Relaxed structures from a DFT study of the aqueous oxidation of the Si-Si bond of SiH2(OH)-SiH2BH3⁻ (a cluster model of boron-doped silicon) by peracetic acid; 3 further explicit waters

They can include metastable forms and fragments. Learned potentials proposed many of the starting structures.

An intermediate (1 B, 2 C, 18 H, 7 O and 2 Si atoms, charge -1, singlet), relaxed in B3LYP-D4 in a continuum of water:
30
pbc="F F F"
B 1.405 2.553 -1.364
Si -0.581 2.364 -0.99
Si -1.432 0.164 -1.238
O -0.398 -1.238 -1.358
O -1.186 0.034 0.656
O -1.508 -1.282 1.223
C -2.107 -1.206 2.417
C -2.39 -2.579 2.964
O -2.369 -0.162 2.986
O 1.254 0.27 1.723
O 1.816 -1.385 -0.155
O 3.34 -0.029 -1.734
H 1.685 1.94 -2.405
H 1.701 3.745 -1.507
H 2.036 2.081 -0.412
H -1.458 3.117 -1.961
H -0.984 2.963 0.333
H -2.881 -0.174 -1.057
H -1.492 0.271 -2.789
H -0.264 -1.503 -2.28
H 1.651 1.105 1.424
H -3.443 -2.621 3.28
H -1.761 -2.728 3.856
H -2.182 -3.369 2.233
H 0.314 0.303 1.387
H 0.892 -1.364 -0.641
H 2.461 -0.903 -0.787
H 1.692 -0.76 0.651
H 2.803 0.793 -1.823
H 3.387 -0.401 -2.629
